compound  space group  method  reflectance (450 nm) [%]  reflectance (550 nm) [%]  reflectance (633 nm) [%]  reflectance (650 nm) [%]
tetragonal Y2IrSi2  P4/mbm  r²SCAN  47  42  42  42
L12 Fe3Ga  -  r²SCAN  57  65  72  72
hexagonal Hf4C2SbS  P-6m2  r²SCAN  44  50  57  58
tetragonal MgNi7P2  I4/mmm  r²SCAN  53  58  61  61